| crystal | symmetry | case | functional | remark | substitution energy [eV] |
|---|---|---|---|---|---|
| Cu₃AsS₄ | No. 215 | Li atom occupying an As lattice site (Li_As), site fraction 1/8 | hybrid DFT (HSE06) | - | 1.29 |
| Sc₄AsTe₃ | No. 65 | P atom occupying an As lattice site (P_As), site fraction 1/4 | DFT-PBEsol | - | -0.44 |
| BiLuO₃ | No. 9 | Ge atom occupying a Bi lattice site (Ge_Bi) (3-fold site), site fraction 1/8 | SevenNet-l3i5 (machine-learned potential) | doubtful | 0.04 |
| MnSc₂S₄ | No. 12 | N atom occupying a S lattice site (N_S) (4-fold site), site fraction 1/16 | DFT (r2SCAN) | - | 2.28 |